Formula, Space group, System, Functional, Small-strain Young's modulus [GPa]
CoFe, Pm-3m, "in tension along [111], other stresses relaxed", PBEsol, 358
GaN, "F-43m, cubic", "in tension along [100], other stresses relaxed", r2SCAN, 178